Er2Al3Si2 [C2/m] was studied in r²SCAN (remark: 4f moments left out), where its net magnetic moment μ equals 0.00 Bohr magnetons per atom.
BaSn [P212121] was studied in GGA-PBE, where its net magnetic moment μ equals 0.00 Bohr magnetons per atom.
CdBrCl [P63mc] was studied in r²SCAN+rVV10, where its net magnetic moment μ equals 0.00 Bohr magnetons per atom.
Within r²SCAN+U, KMn2O4 [P1] is found to have a net magnetic moment μ of 0.00 Bohr magnetons per atom.
Mg2VNi3Sb3 [Imm2] was studied in GGA-PBE, where its net magnetic moment μ equals 0.00 Bohr magnetons per atom.
Within r²SCAN, Na2ZrSe3 [C2/m] is found to have a net magnetic moment μ of 0.00 Bohr magnetons per atom.
Within r²SCAN, Au2GaBS4 [I222] is found to have a net magnetic moment μ of 0.00 Bohr magnetons per atom.
hafnium titanate [P2/c] was studied in HSE06, where its net magnetic moment μ equals 0.00 Bohr magnetons per atom.
Within r²SCAN+rVV10, KNb(AsO4)2 [C2/m] is found to have a net magnetic moment μ of 0.00 Bohr magnetons per atom.
Within r²SCAN+rVV10, Lu2ZnP2S [R3m] is found to have a net magnetic moment μ of 0.00 Bohr magnetons per atom.
Within GGA-PBE, EuMg2In5 [P4/mmm] is found to have a net magnetic moment μ of 0.00 Bohr magnetons per atom.
Within r²SCAN+rVV10, PtSnI6 [R3] is found to have a net magnetic moment μ of 0.00 Bohr magnetons per atom.
rubidium niobate [P4mm] was studied in r²SCAN+U, where its net magnetic moment μ equals 0.00 Bohr magnetons per atom.
BaY3O5 [Cmcm] was studied in GGA-PBE, where its net magnetic moment μ equals 0.00 Bohr magnetons per atom.
Within r²SCAN, ThFeNi2Pt2 [Cm] is found to have a net magnetic moment μ of 0.66 Bohr magnetons per atom.
K3NaPt2As4 [Pc] was studied in r²SCAN+rVV10, where its net magnetic moment μ equals 0.00 Bohr magnetons per atom.
Within r²SCAN+rVV10, K2PtCl6-type rubidium hafnium chloride is found to have a net magnetic moment μ of 0.00 Bohr magnetons per atom.
Within HSE06, Cu2BeS2 [C222] is found to have a net magnetic moment μ of 0.00 Bohr magnetons per atom.
Within GGA-PBE, LaCuAl3 [I4mm] is found to have a net magnetic moment μ of 0.00 Bohr magnetons per atom.
Within r²SCAN, TiMnFe [Cmcm] is found to have a net magnetic moment μ of 1.05 Bohr magnetons per atom.
CaPd2AuAs [P4/nmm] was studied in r²SCAN, where its net magnetic moment μ equals 0.00 Bohr magnetons per atom.
Within r²SCAN, VFe2 [I4/mmm] is found to have a net magnetic moment μ of 1.13 Bohr magnetons per atom.
Within r²SCAN, Ra4BiAsO [I4mm] is found to have a net magnetic moment μ of 0.00 Bohr magnetons per atom.
LaMnON [Pmmn] was studied in r²SCAN, where its net magnetic moment μ equals 0.00 Bohr magnetons per atom.
Within GGA-PBE, FeZr2O5 [Cmcm] is found to have a net magnetic moment μ of 0.00 Bohr magnetons per atom.
NaSbO2(OH)2 [P21212] was studied in r²SCAN+rVV10, where its net magnetic moment μ equals 0.00 Bohr magnetons per atom.
copper chromate [Cmcm] was studied in r²SCAN+rVV10, where its net magnetic moment μ equals 0.00 Bohr magnetons per atom.
Co2As2O5 [C2] was studied in r²SCAN+U, where its net magnetic moment μ equals 0.00 Bohr magnetons per atom.
Within r²SCAN, AgCo3CrSe5 [Pm] is found to have a net magnetic moment μ of 0.00 Bohr magnetons per atom.
LiFeSiO4 [Pc] was studied in GGA-PBE, where its net magnetic moment μ equals 0.00 Bohr magnetons per atom.
Within GGA-PBE, BaNdRu2O6 [P4/mmm] (remark: 4f moments left out) is found to have a net magnetic moment μ of 0.00 Bohr magnetons per atom.
Ba2Mn2CP2 [C2/m] was studied in r²SCAN, where its net magnetic moment μ equals 0.00 Bohr magnetons per atom.